DFT results

Calculations on ScCuSi [P63/mmc] (-1.6% biaxial strain in the (0001) plane) with LDA yield a density of states within about 0.2 eV of the Fermi level of 0.469 states/eV per atom, an energy relative to the unstrained cell of 7.004 meV/atom and a mean in-plane stress, positive in tension of -4.607 GPa.

Calculations on CaCo3B2 [P6/mmm] with LDA yield a volume of 10 Å³/atom.

With PBEsol+DMFT, we obtain for trititanium aluminide [Fmmm] a largest lasting moment of a d shell in the paramagnet of 0.221 μB, a largest instantaneous moment of a d shell of 1.670 μB and a mass enhancement of the quasiparticles of 1.216.

With GGA-PBEsol, we obtain for SrPtSeO6 [P312] (using the SrPtWO6 cell parameters) a static dielectric constant of 11.